First-principles data

According to hybrid DFT (HSE06), substitutional gallium (Ga_Hf) near the interface in an amorphous HfO2-on-In3GaZn2O8 stack, both layers amorphous (a-In3GaZn2O8 side, 0.1 Å from interface 1, site with 6 O nearest neighbors) (remark: one site in one model; a metastable level; the glass itself may hold the carrier; involves a charge at which the stack's own anions bond to each other; this method missed its lab check) has a trap energy ET − EV for the +1/0 transition, with respect to the a-In3GaZn2O8 valence band of 1.67 eV, an E_CBM(a-In3GaZn2O8) − ε(+1/0) of 0.60 eV, a trap energy ET − EV for the +1/0 transition, with respect to the a-HfO2 valence band of 2.08 eV and an E_CBM(a-HfO2) − ε(+1/0) of 3.48 eV.